DFT results

Calculations on InH2⁻ formation through loss of neutral NH3 in DEA to gaseous InH2(NH3) with r2SCAN-D4//ωB97X-D3(BJ) (remark: not checked against measurements) yield a thermochemical threshold energy at 0 K of -0.69 eV. With DD-PBE0 on HSE06 geometries, we obtain for the Na_i defect in alpha-quartz silica (charge 0, spin 1/2, about C1 symmetry, nucleus: Si with 4 O at 1.69 to 1.76 Å, with the most spin) (remark: this charge is never the stable one; the isotropic part lacks core polarization) an isotropic ²⁹Si hyperfine coupling a of -1173 MHz and an axial ²⁹Si hyperfine coupling b (A∥ = a + 2b) of -44.8 MHz. With r2SCAN+rVV10//rev-vdW-DF2, we obtain for the surface reaction MoH2* + H* ⟶ MoH* + H2* on the Mo(111) slab (remark: the same calculation in rev-vdW-DF2 missed its lab check; the top lies below the separated reactants or products) an activation barrier from the separately adsorbed reactants of 1.13 eV. Calculations on the reaction Ru(tmm)(CO)3 → Ru(tmm)(CO)2* + CO (Ru(tmm)(CO)3 = tricarbonyl(trimethylenemethane)ruthenium) at a full inhibitor layer of (dimethylamino)trimethylsilane (bound by SiMe3(NMe2) + H* → SiC3H9* + C2H7N; 3.4 per nm²) on amorphous InGaZnO4 with 6.9 OH per nm² (1.16 nm² cell, gas at 10 Pa) with transition-state theory on r2SCAN+rVV10 (remark: not checked against measurements; a structure isn't fully relaxed; from a constrained structure, not a true saddle; one patch of a glass that a learned potential made; the slab has a lower form; with estimated vibrations) yield a log10 of the prefactor of the reaction from the adsorbed state in s⁻¹ (250 °C) of 13.1 and a log10 of the rate constant of the reaction from the adsorbed state in s⁻¹ (250 °C) of -22.6.